Simulation summary

Within r2SCAN, of the electrons alone, tetragonal Li₂CN₂ (I4/mmm, #139) is found to have a birefringence of 0.416 and a refractive index of 1.624.
monoclinic bismuth niobium oxide BiNbO₄ (C2/c, #15) was studied in HSE06, of the electrons alone, at long wavelengths, where its birefringence equals 0.169 and its refractive index equals 2.386.
rhombohedral KBS₂ (R3̄c, #167) was studied in r2SCAN, of the electrons alone, at long wavelengths, where its birefringence equals 0.349 and its refractive index equals 1.858.
Within r2SCAN, of the electrons alone, at long wavelengths, half-Heusler ZrRhSb is found to have a birefringence of 0.000 and a refractive index of 3.878.
Within r2SCAN, of the electrons alone, at long wavelengths, monoclinic SrSnP₂Se₆ (P2₁, #4) is found to have a birefringence of 0.044 and a refractive index of 2.736.
PdSiSe (P213) was studied in r2SCAN, of the electrons alone, at long wavelengths, where its birefringence equals 0.000 and its refractive index equals 4.928.
trigonal magnesium beryllium phosphide MgBe₂P₂ (P3̄m1, #164) was studied in r2SCAN, of the electrons alone, at long wavelengths, where its birefringence equals 0.024 and its refractive index equals 2.938.
Within r2SCAN, of the electrons alone, at long wavelengths, trigonal ordered Ga₀.₅Al₀.₅As (P3m1, #156) is found to have a birefringence of 0.040 and a refractive index of 3.113.
Within r2SCAN, of the electrons alone, at long wavelengths, LiBF4 (I41/amd) is found to have a birefringence of 0.010 and a refractive index of 1.380.
Experimentally, PbS (Fm-3m) has a refractive index of 4.19 (at 6000 nm). PbS (Cmcm) was studied in r2SCAN, of the electrons alone, at long wavelengths, where its birefringence equals 0.662 and its refractive index equals 3.480.
Within r2SCAN, of the electrons alone, at long wavelengths, orthorhombic K₂GeAs₂ (Ibam, #72) is found to have a birefringence of 0.660 and a refractive index of 2.475.
Within r2SCAN, of the electrons alone, at long wavelengths, tetragonal sodium thallium aluminum telluride NaTlAl₂Te₄ (I422, #97) is found to have a birefringence of 0.105 and a refractive index of 2.873.
Within r2SCAN, of the electrons alone, at long wavelengths, orthorhombic intermetallic Cs₂PdBi₂ (Cmcm, #63) is found to have a birefringence of 0.566 and a refractive index of 3.010.
Within r2SCAN, of the electrons alone, at long wavelengths, rhombohedral sodium lanthanum selenide NaLaSe₂ (R3̄m, #166) is found to have a birefringence of 0.258 and a refractive index of 2.318.
Within r2SCAN, of the electrons alone, at long wavelengths, triclinic ScC₂O₃ (P1̄, #2) is found to have a birefringence of 0.325 and a refractive index of 1.886.
Within r2SCAN, of the electrons alone, rhombohedral thallium lutetium sulfide TlLuS₂ (R3̄m, #166) is found to have a birefringence of 0.138 and a refractive index of 2.615.